DFT results

HSE06+BSE predicts that calcite-type nitrate of soda has a binding energy of the lowest Q = 0 exciton of 5.050 eV. DFT-PBEsol predicts that chalcopyrite AgGaS2 in I-42d (-1.5% uniaxial strain along [001]) (remark: doubtful) has a static ε_r of 10.2. In experiments on unstrained AgGaS2 (chalcopyrite, I-42d), the static permittivity is 8.37. HLE17 predicts that Ta3Mo2 in I4/mmm has a computed band gap of 0.00 eV. hybrid DFT (HSE06) gives Zn2CdHgS3Se in Amm2 (+0.75% biaxial strain in the (100) plane) a computed band gap of 1.49 eV. DFT-PBEsol predicts that RbSc2Cl7 in Cmmm (+1.5% biaxial strain in the (001) plane) has a static ε_r of 16.3. TPSS predicts that Al₃PtHf₃Si₂ in P6̄2m has a density of states within about 0.2 eV of the Fermi energy of 0.740 states/eV per atom. DFT (r2SCAN) gives CsTlGeCl5Br in Imm2 (remark: without LO-TO splitting) an ω_max(Γ) of 300 cm-1. DFT-PBEsol gives Ti₃C₂Ga MAX phase a min. optical phonon freq. at Γ (imag. as negative) of 77.04 cm-1, an e-ph resistivity at 300 K (I ∥ ab) of 12.73 μΩ·cm, a phonon contribution to the c-axis resistivity at 300 K of 67.63 μΩ·cm, a total EPC strength λ of 0.220 and an electron mean free path λ (300 K) of 10.54 nm.